First-principles data

At the HISS level, absorbed moisture (a single H2O, molecular or as two -OH groups) in InGaZnO₄ quenched to the amorphous state at 3 K/ps (mean over sites beside voids) (remark: a learned potential made the glass; not checked against measurements, and a related check on crystals missed) shows an E(2 OH) − E(intact molecule) of -0.55 eV.